Simulation summary

1. MnNaSi₂O₆ pyroxene, ferromagnetic order: LAK largest on-site spin moment 3.713 μB
2. cubic AuW in #221: PBEsol volume 16.4 Å^3/atom
3. tetragonal Pd₂Pt₂Co in #139, at 10 GPa: v2-sregTM calculated band gap E_g 0.00 eV
4. trigonal B₆P₃BiSb₂ in #156: GAM formation energy 0.40 eV atom⁻¹
5. orthorhombic HfLu₃N₄ in #65: LAK calculated band gap E_g 0.00 eV
6. hexagonal PdHfSb in #189: PET-OMat-S (machine-learned potential) (remark: without LO-TO splitting) highest Γ-point phonon frequency 197 cm^-1
7. monoclinic V₂Cu₆S₄TeSe₃ in #8: HSE06 calculated minimum direct band gap 1.819 eV
8. orthorhombic Al₄InP₄As in #44: PBEsol VRH shear modulus G 40.79 GPa, isotropic Young's modulus in the Voigt–Reuss–Hill (VRH) scheme 104.6 GPa, VRH Poisson's ratio 0.282, estimated Vickers hardness (empirical correlation) 6.159 GPa, polycrystalline longitudinal sound velocity 6.471 km s⁻¹
9. rhombohedral In₂CaGeCl₆ in #146: PET-OMAD-S (machine-learned potential) volume 28.3 Å^3/atom
10. trigonal TaHf₄Se₈Te₂ in #156: r2SCAN+rVV10 DOS near E_F (about ±0.4 eV) 0.266 states/eV per atom
11. trigonal RuNaS₂ in #164: r²SCAN calculated density 4.403 g cm⁻³, ⟨d_NN⟩ 2.516 Å, lattice parameter along the a axis 3.610 Å, cell parameter along the c axis 6.289 Å, mean Ru-site bond distance (CN = 6) 2.404 Å
12. Ba3P2O2S6 in P-3m1: r²SCAN volume 24.7 Å^3/atom